Calculated properties

stannite Cu2CdSnS4, Pd-for-Cu substitution (Pd_Cu), 1 out of 8 by r2SCAN meta-GGA (remark: doubtful) => net spin moment of the cell 0.407 μB, largest spin moment on one atom 0.183 μB